DFT results

Li2PrNpO2Se2 in P4mm
functional: r2SCAN
net moment without 4f moments: 0.00 μB per formula unit

Sr8ON4 in F-43m
functional: HSE06
computed band gap: 0.85 eV